DFT results

| crystal | symmetry | case | method | result |
|---|---|---|---|---|
| Ge3Se2S | Amm2 | -0.8% biaxial strain in the (001) plane | r2SCAN+rVV10 | lattice parameter a 3.690 Å; lattice parameter b 8.946 Å; cell length c 8.276 Å; D_calc 4.958 g/cm^3; mean nearest-neighbor separation 2.489 Å; min. Se–1NN distance 2.498 Å |
| AlIrO4 | I41md | uniaxial strain ε = -2% along [110] | DFT-r2SCAN | lattice parameter a 6.248 Å; cell length c 5.994 Å; D_calc 8.043 g/cm^3; mean nearest-neighbor separation 1.887 Å; min. Ir–1NN distance 1.916 Å; longest Ir–neighbour distance in the first coordination sphere 1.977 Å |
| InAuTi6 | Pm-3 | 1.5 GPa | DFT-r2SCAN | lattice parameter a 5.135 Å; D_calc 7.345 g/cm^3; mean nearest-neighbor separation 2.596 Å; mean Au-site bond distance (CN = 12) 2.857 Å |
| MoW2 | Cmcm | - | DFT-r2SCAN | lattice parameter a 3.162 Å; lattice parameter b 13.41 Å; cell length c 4.473 Å; D_calc 16.23 g/cm^3; mean nearest-neighbor separation 2.737 Å; min. Mo–1NN distance 2.736 Å |